{"compound": "the fourth intermediate in the aqueous cleavage of the Si-O bond of Si(OH)3-OGa(OH)2(H2O) (a cluster model of a silicate of Ga) by HF with H3O⁺", "system": "3 further explicit waters, etchant at 1 mol/L, its parts already together, associative path; at this point: adduct", "method": "B3LYP-D4/C-PCM", "interatomic distance r(Si-O) for the bond to the departing group [Å]": 1.829, "new-bond length d(Si–F) [Å]": 1.713, "angle between the newly bound group and the leaving group at the reaction center [deg]": 178}
{"compound": "atomic nitrogen overlayer on the rhodium (211) surface", "system": "1.07 nm² of surface per periodic cell", "method": "optB88-vdW//rev-vdW-DF2", "remark": "the surface itself rearranges; may be far too high, as forms that rebuild the surface were set aside", "average formation energy per adsorbed species at 15.0 per square nanometre, relative to N₂ in the gas phase [eV]": 0.50}